Computed values

EAM (force field) predicts that h-TiAl<sub>2</sub> (010) (t<sub>film</sub> = 6.0 Å) has a surface energy per unit area of 1.08 J/m².

GGA-PBEsol predicts that W<sub>3</sub>Ge<sub>2</sub>Si<sub>4</sub> [Fmm2, no. 42] has an electronic density of states near the Fermi level (within about 0.2 eV) of 0.123 states/eV per atom.

vdW-DF-cx predicts that a 2D sheet of WSSe [P3m1, no. 156] (4 ML) (remark: doubtful) has an E<sub>vac</sub> − E<sub>CBM</sub> of 4.50 eV.

GGA-PBE gives TiPdSi<sub>2</sub> [P2<sub>1</sub>/m, no. 11] (remark: doubtful: it includes the strain energy of another functional's geometry) a formation energy per atom of -0.49 eV per atom.

DFT-LDA gives a sheet of SnPtS4 [P2/m] (2 layers) a computed bandgap energy of 1.13 eV.

GGA-PBE gives TiNbRu<sub>4</sub>Al<sub>2</sub> (10-10) [R-3m, no. 166] (t<sub>film</sub> = 3.8 Å) a surface energy per unit area of 2.65 J/m².

RPBE predicts that the neutral point defect Vac<sub>Na</sub> in Na<sub>3</sub>SbO<sub>3</sub> [I-43m, no. 217] (simulation box of 28 atoms) has a net spin magnetic moment per cell of 0.985 Bohr magnetons and a largest on-site spin moment of 0.074 Bohr magnetons.

r2SCAN+SOC gives PdIr [R-3m, no. 166] an electronic density of states near the Fermi level (within about 0.2 eV) of 1.168 states/eV per atom and a ⟨v<sub>F</sub>⟩ of 3.949 10⁵ m/s.

GGA-PBE predicts that a 2D sheet of yttrium(III) selenide (Y<sub>2</sub>Se<sub>3</sub>) has a valence band maximum below the vacuum level of 6.65 eV.

HSE predicts that K<sub>4</sub>Na<sub>2</sub>MnCl<sub>8</sub> [I4/mmm, no. 139] has a magnetic moment per atom of 0.33 μB/atom.

GGA-PBEsol predicts that Na2Se3 [Cmc21] has a lowest optical phonon frequency at Γ (imaginary shown as negative) of 27.47 cm⁻¹.

TPSS gives the neutral point defect Al<sub>Ru</sub> in B2 ruthenium aluminide (32-atom cell, Al-rich growth conditions) (remark: doubtful: it includes the strain energy of another functional's geometry) an E<sub>f</sub> of -1.11 eV.